DFT results

| Formula | Symmetry | System | Method | Remark | Result |
|---|---|---|---|---|---|
| Cu | Fm-3m | W-P pair (W on Cu's site and P on Cu's site), 108-site supercell, 3.62 Å apart, on lattice sites 3.57 Å apart, sharing 4 host neighbours | r²SCAN | - | closest P-Cu contact 2.52 angstrom; displacement of P from the ideal lattice site 0.01 angstrom |
| P substituting for Cu at the (211) twin boundary in θ-CuAl2 | - | solute coverage of 1.36 nm⁻² | r²SCAN | may include another fault beside the boundary | min. P-Cu interatomic distance, d$_{min}$ 2.32 angstrom; min. P-Al interatomic distance, d$_{min}$ 2.53 angstrom; phosphorus solute charge by Bader partitioning -1.77 e; Δδ$_{n}$ (normal expansion, relative to clean GB) 0.01 angstrom |